Mg2O4Si (space group Fd-3m)
functional: PBE+D3
remark: doubtful: it includes the strain energy of another functional's geometry
enthalpy of formation: -2.85 eV per atom
measured: formation enthalpy -2133 kJ/mol (γ, 298 K)

HgMnSSe (space group P3m1), in the HgZnSSe lattice
functional: WC
highest spin magnetic moment among all atomic sites: 4.448 μB